Computed values

Formula; Space group; System; Functional; Remark; Result
titanium(IV) oxide; P4_2/mnm; decohesion between adjacent (100) planes, tetragonal rutile structure, split between adjacent oxygen planes spaced 0.50 Å apart; r2SCAN+rVV10 on r2SCAN geometries; not checked against measurements; "relaxed work of separation (both faces together, in the 1×1 cell) 2.34 J/m²; rigid work of separation (both faces together, unrelaxed) 4.00 J/m²; peak traction (in rigid separation, estimated at r2SCAN's peak opening) 28.6 GPa"
zirconium(IV) carbide; Fm-3m; decohesion between adjacent (100) planes, interlayer spacing 2.36 Å at the cut, mixed Zr/C termination on both faces; RPBE on rescaled r2SCAN geometries; not checked against measurements; "relaxed work of separation (both faces together, in the 1×1 cell) 2.85 J/m²; rigid work of separation (both faces together, unrelaxed) 3.02 J/m²; peak traction (in rigid separation, estimated at r2SCAN's peak opening) 24.1 GPa"
Co; P63/mmc; cleavage on the (0001) plane, cut between atomic planes 1.98 Å apart; r2SCAN on rescaled PBEsol geometries; not checked against measurements; "relaxed work of separation (both faces together, in the 1×1 cell) 4.39 J/m²; rigid work of separation (both faces together, unrelaxed) 4.56 J/m²; peak traction (in rigid separation, estimated at PBEsol's peak opening) 34.6 GPa"
molybdenum; Im-3m; decohesion at a (100) layer of interstitial hydrogen atoms, Γ_H = 20.14 nm⁻² (2 per primitive 2D cell), cell charge q = 0, cleaved between atomic planes spaced by 1.58 Å; PBEsol on rescaled r2SCAN geometries; "not checked against measurements; may be of another magnetic state; may depend on the slab's thickness"; relaxed work of separation (both faces together) 4.27 J/m²
titanium(III) nitride; Fm-3m; decohesion between adjacent (111) planes, cleaved between atomic layers 1.22 Å apart, one surface N-terminated and the other Ti-terminated; PBEsol on rescaled r2SCAN geometries; not checked against measurements; "relaxed work of separation (both faces together, in the 1×1 cell) 7.69 J/m²; rigid work of separation (both faces together, unrelaxed) 10.62 J/m²; peak traction (in rigid separation, estimated at r2SCAN's peak opening) 68.4 GPa"
iron monoaluminide; Pm-3m; decohesion between adjacent (110) planes, interlayer spacing 2.01 Å at the cut, mixed Fe/Al termination on both faces; RPBE on rescaled r2SCAN geometries; not checked against measurements; "relaxed work of separation (both faces together, in the 1×1 cell) 4.10 J/m²; rigid work of separation (both faces together, unrelaxed) 4.39 J/m²; peak traction (in rigid separation, estimated at r2SCAN's peak opening) 31.6 GPa"
iridium; Fm-3m; decohesion between adjacent (100) planes, fracture between adjacent planes of atoms initially 1.92 Å apart; r2SCAN+rVV10 on r2SCAN geometries; not checked against measurements; "relaxed work of separation (both faces together, in the 1×1 cell) 7.21 J/m²; rigid work of separation (both faces together, unrelaxed) 7.52 J/m²; peak traction (in rigid separation, estimated at r2SCAN's peak opening) 51.0 GPa"
Rh; Fm-3m; cleavage through a sheet of Be on Rh sites in the (111) plane, 4.0 Be per nm² or 1 per 4 primitive cells of the plane, neutral cell, cut between atomic planes 2.19 Å apart; PBEsol on rescaled r2SCAN geometries; "not checked against measurements; may be of another magnetic state"; relaxed work of separation (both faces together) 4.83 J/m²
Al3Sc; Pm-3m; cleavage on the (110) plane, L12 structure, cut between atomic planes 1.44 Å apart, with Al and Sc outermost on one side and Al on the other; r²SCAN; not checked against measurements; "relaxed work of separation (both faces together, in the 1×1 cell) 3.14 J/m²; rigid work of separation (both faces together, unrelaxed) 3.27 J/m²; peak traction (in rigid separation) 20.0 GPa; opening at the peak traction 0.6 Å; rigid work of separation per broken bond 0.40 eV"
Si; Fd-3m; cleavage on the (111) plane, cut between atomic planes 2.36 Å apart, reconstructed in a cell of 3.85 × 6.66 Å; r²SCAN; not checked against measurements; relaxed work of separation (both faces together, for the lowest structure found in r2SCAN) 2.95 J/m²
titanium(IV) carbide; Fm-3m; decohesion between adjacent (111) planes, stepped cleavage, 6.12 × 6.12 Å surface cell, γ = 60°; RPBE on rescaled r2SCAN geometries; "not checked against measurements; may be of another magnetic state"; relaxed work of separation (both faces together, for the lowest structure found in r2SCAN) 5.10 J/m²
RhAl; Pm-3m; cleavage on the (110) plane, cut between atomic planes 2.10 Å apart, with Rh and Al outermost on both sides; PBEsol on rescaled r2SCAN geometries; not checked against measurements; "relaxed work of separation (both faces together, in the 1×1 cell) 4.10 J/m²; rigid work of separation (both faces together, unrelaxed) 4.37 J/m²; peak traction (in rigid separation, estimated at r2SCAN's peak opening) 30.3 GPa"
NiSi2; Fm-3m; cleavage on the (110) plane, fluorite-type structure, cut between atomic planes 1.90 Å apart, with Ni and Si outermost on both sides; PBEsol on rescaled r2SCAN geometries; not checked against measurements; "relaxed work of separation (both faces together, in the 1×1 cell) 2.70 J/m²; rigid work of separation (both faces together, unrelaxed) 2.93 J/m²; peak traction (in rigid separation, estimated at r2SCAN's peak opening) 23.8 GPa"
AuAl2; Fm-3m; cleavage on the (110) plane, fluorite-type structure, cut between atomic planes 2.12 Å apart, with Au and Al outermost on both sides; RPBE on rescaled r2SCAN geometries; not checked against measurements; "relaxed work of separation (both faces together, in the 1×1 cell) 2.03 J/m²; rigid work of separation (both faces together, unrelaxed) 2.04 J/m²; peak traction (in rigid separation, estimated at r2SCAN's peak opening) 15.4 GPa"
ruthenium monoaluminide; Pm-3m; decohesion between adjacent (310) planes, interlayer spacing 0.94 Å at the cut, mixed Ru/Al termination on both faces; r2SCAN+rVV10 on r2SCAN geometries; "not checked against measurements; r2SCAN probably overstates the clean faces' magnetism"; "relaxed work of separation (both faces together, in the 1×1 cell) 5.88 J/m²; rigid work of separation (both faces together, unrelaxed) 6.45 J/m²; peak traction (in rigid separation, estimated at r2SCAN's peak opening) 37.0 GPa"
nickel monosilicide; Pnma; decohesion between adjacent (010) planes, MnP structure, setting with c > a > b, interlayer spacing 1.67 Å at the cut, mixed Ni–Si termination on both surfaces; r²SCAN; not checked against measurements; "relaxed work of separation (both faces together, in the 1×1 cell) 4.07 J/m²; rigid work of separation (both faces together, unrelaxed) 4.28 J/m²; peak traction (in rigid separation) 31.9 GPa; opening at the peak traction 0.6 Å; rigid work of separation per broken bond 0.63 eV"
copper; Fm-3m; decohesion between adjacent (210) planes, fracture between adjacent planes of atoms initially 0.80 Å apart; RPBE on rescaled r2SCAN geometries; not checked against measurements; "relaxed work of separation (both faces together, in the 1×1 cell) 2.74 J/m²; rigid work of separation (both faces together, unrelaxed) 2.84 J/m²; peak traction (in rigid separation, estimated at r2SCAN's peak opening) 17.7 GPa"
zinc monoxide; P6_3mc; decohesion between adjacent (10-10) planes, hexagonal wurtzite, split between atomic layers originally 1.87 Å apart, Zn and O in both surface layers; r2SCAN+rVV10 on r2SCAN geometries; not checked against measurements; "relaxed work of separation (both faces together, in the 1×1 cell) 2.55 J/m²; rigid work of separation (both faces together, unrelaxed) 3.28 J/m²; peak traction (in rigid separation, estimated at r2SCAN's peak opening) 24.6 GPa"
moly disilicide; I4/mmm; decohesion between adjacent (112) planes, C11b-type structure, split across a 0.67 Å interlayer gap, exposing silicon on each face; PBEsol on rescaled r2SCAN geometries; not checked against measurements; "relaxed work of separation (both faces together, in the 1×1 cell) 5.55 J/m²; rigid work of separation (both faces together, unrelaxed) 6.02 J/m²; peak traction (in rigid separation, estimated at r2SCAN's peak opening) 44.1 GPa"
tungsten monocarbide; P-6m2; decohesion between adjacent (10-10) planes, structure type: WC, bulk layer spacing at the cut: 1.68 Å, terminations of the two faces: C/W; r2SCAN+rVV10 on r2SCAN geometries; not checked against measurements; "relaxed work of separation (both faces together, in the 1×1 cell) 8.21 J/m²; rigid work of separation (both faces together, unrelaxed) 9.38 J/m²; peak traction (in rigid separation, estimated at r2SCAN's peak opening) 69.6 GPa"
elemental bismuth; R-3m; decohesion between adjacent (0001) planes, A7-type, interlayer spacing of 2.53 Å at the cleavage plane; r2SCAN+rVV10 on r2SCAN geometries; not checked against measurements; "relaxed work of separation (both faces together, in the 1×1 cell) 0.602 J/m²; rigid work of separation (both faces together, unrelaxed) 0.598 J/m²; peak traction (in rigid separation, estimated at r2SCAN's peak opening) 2.63 GPa"
nickel monoaluminide; Pm-3m; decohesion between adjacent (211) planes, interlayer spacing 1.17 Å at the cut, mixed Ni/Al termination on both faces; r²SCAN; not checked against measurements; "relaxed work of separation (both faces together, in the 1×1 cell) 4.36 J/m²; rigid work of separation (both faces together, unrelaxed) 4.64 J/m²; peak traction (in rigid separation) 28.9 GPa; opening at the peak traction 0.6 Å; rigid work of separation per broken bond 0.36 eV"
Ru; Fm-3m; cleavage on the (100) plane, cut between atomic planes 1.89 Å apart; PBEsol on rescaled r2SCAN geometries; "not checked against measurements; may be of another magnetic state"; "relaxed work of separation (both faces together, in the 1×1 cell) 6.90 J/m²; rigid work of separation (both faces together, unrelaxed) 7.17 J/m²; peak traction (in rigid separation, estimated at r2SCAN's peak opening) 46.1 GPa"
tantalum(III) nitride; Fm-3m; decohesion between adjacent (100) planes, cut between atomic planes 2.20 Å apart, with Ta and N outermost on both sides, reconstructed in a cell of 4.40 × 4.40 Å; RPBE on rescaled r2SCAN geometries; "not checked against measurements; may be of another magnetic state; in r2SCAN the structure is unstable, or nearly so, even before it's strained; may depend on the slab's thickness"; relaxed work of separation (both faces together, for the lowest structure found in r2SCAN) 1.256 J/m²
common salt; Fm-3m; decohesion between adjacent (110) planes, stepped cut, 5.60 × 7.92 Å cell; r²SCAN; not checked against measurements; relaxed work of separation (both faces together, for the lowest structure found in r2SCAN) 0.650 J/m²
aluminium; Fm-3m; cleavage along a (111) plane doped with Se at Al sites, Se areal density 3.63 nm⁻², i.e. 1 per 4 in-plane primitive cells, uncharged cell, interlayer spacing 2.30 Å at the cut; r²SCAN; not checked against measurements; relaxed work of separation (both faces together) 0.683 J/m²
PtAl2; Fm-3m; cleavage on the (111) plane, fluorite-type structure, cut between atomic planes 1.70 Å apart, with Al outermost on both sides; r2SCAN+rVV10 on r2SCAN geometries; not checked against measurements; "relaxed work of separation (both faces together, in the 1×1 cell) 2.93 J/m²; rigid work of separation (both faces together, unrelaxed) 3.17 J/m²; peak traction (in rigid separation, estimated at r2SCAN's peak opening) 19.4 GPa"
tantalum trialuminide; I4/mmm; decohesion between adjacent (110) planes, D022 structure, cut between atomic planes 1.36 Å apart, with Al outermost on one side and Ta and Al on the other; r2SCAN+rVV10 on r2SCAN geometries; not checked against measurements; "relaxed work of separation (both faces together, in the 1×1 cell) 3.86 J/m²; rigid work of separation (both faces together, unrelaxed) 4.96 J/m²; peak traction (in rigid separation, estimated at r2SCAN's peak opening) 33.1 GPa"
BN; P63/mmc; cleavage on the (10-10) plane, layered hexagonal structure, cut between atomic planes 1.44 Å apart, with B and N outermost on both sides; optB88-vdW on rescaled r2SCAN+rVV10 geometries; not checked against measurements; "relaxed work of separation (both faces together, in the 1×1 cell) 4.04 J/m²; rigid work of separation (both faces together, unrelaxed) 11.93 J/m²; peak traction (in rigid separation, estimated at r2SCAN+rVV10's peak opening) 90.3 GPa"
platinum; Fm-3m; decohesion between adjacent (111) planes, fracture between adjacent planes of atoms initially 2.27 Å apart; r²SCAN; "not checked against measurements; a lower, probably false magnetic state was set aside"; "relaxed work of separation (both faces together, in the 1×1 cell) 3.36 J/m²; rigid work of separation (both faces together, unrelaxed) 3.37 J/m²; peak traction (in rigid separation) 26.7 GPa; opening at the peak traction 0.45 Å; rigid work of separation per broken bond 0.47 eV"
CdTe; F-43m; cleavage on the (110) plane, cut between atomic planes 2.32 Å apart, with Cd and Te outermost on both sides; HSE06 on r2SCAN geometries; not checked against measurements; relaxed work of separation (both faces together, in the 1×1 cell) 0.483 J/m²
titanium monoaluminide; P4/mmm; decohesion between adjacent (111) planes, Strukturbericht L10, cut through an interlayer gap of 2.31 Å, both terminating planes containing Ti and Al; r²SCAN; "not checked against measurements; r2SCAN probably overstates the clean faces' magnetism"; "relaxed work of separation (both faces together, in the 1×1 cell) 3.40 J/m²; rigid work of separation (both faces together, unrelaxed) 3.52 J/m²; peak traction (in rigid separation) 23.7 GPa; opening at the peak traction 0.65 Å; rigid work of separation per broken bond 0.51 eV"